We ran RPBE on rescaled r2SCAN geometries on one additional Br atom incorporated in an amorphous Ru50Ta50 matrix (in one cell, at the highest saddle of the easiest endless path, with nearby atoms Ru 2.33, Ta 2.39, Ta 2.50, Ru 2.61, Ru 2.71, Ta 2.74, Ta 2.77, Ta 2.85 Å away, without zero-point energy) (remark: not checked against measurements; a most stable site has a host atom moved to another place, and a lower one may have been missed; the chain of hops may not join up in DFT; for H in metallic glasses such barriers are mostly above the measured ones; a learned potential made the glass) and found that its energy barrier to diffusion E_diff is 2.40 eV.
We ran PBEsol on rescaled r2SCAN geometries on one additional O atom incorporated in an amorphous Ir45Ta55 matrix (in one cell, at the highest saddle of the easiest endless path, with nearby atoms Ta 1.96, Ta 2.00, Ta 2.01, Ir 2.19 Å away, without zero-point energy) (remark: not checked against measurements; the glass itself settled at a site, which makes this unsure; a most stable site has a host atom moved to another place, and a lower one may have been missed; for H in metallic glasses such barriers are mostly above the measured ones; a learned potential made the glass) and found that its energy barrier to diffusion E_diff is 2.59 eV.
When one additional F atom incorporated in an amorphous Ta50C25N25 matrix (ensemble average over cells, no zero-point contribution) is calculated with r2SCAN (remark: not checked against measurements; a site's energy may be too low, if the glass itself settled; a most stable site has a host atom moved to another place, and a lower one may have been missed; an unconverged hop may be higher; the glass itself settled at a site, which makes this unsure; for H in metallic glasses such barriers are mostly above the measured ones; a learned potential made the glass), the energy barrier to diffusion E_diff is 2.76 eV.
When one additional C atom incorporated in an amorphous Ti35Si22N43 matrix (single model, transition state limiting the easiest long-range path, neighbours Si (1.79 Å), Si (1.94 Å), Ti (1.94 Å), ZPE not included) is calculated with RPBE on rescaled r2SCAN geometries (remark: not checked against measurements; a site's energy may be too low, if the glass itself settled; a most stable site has a host atom moved to another place, and a lower one may have been missed; for H in metallic glasses such barriers are mostly above the measured ones; a learned potential made the glass), the energy barrier to diffusion E_diff is 2.59 eV.